First-principles data

We ran DFT (r2SCAN) on an O atom (bonded to 3 In and 1 Ga; 3.23 Å from the defect) at an O vacancy holding one H (charge -1; as H on metal; the missing O was bonded to 1 In and 2 Zn; nearest metals Zn at 1.8 Å, In at 1.9 Å, Zn at 1.9 Å, In at 3.1 Å and Ga at 3.5 Å) in non-crystalline In–Ga–Zn oxide with [In]:[Ga]:[Zn] = 3:1:2 (remark: such values missed their lab check; a learned potential made the glass; it may ionize in a larger cell; metals trap two of the electrons, and in HSE06 such forms are almost never as stable as charge +1) and found that its C_Q (e²qQ/h) of ¹⁷O is -2.05 MHz and its EFG asymmetry parameter η is 0.77.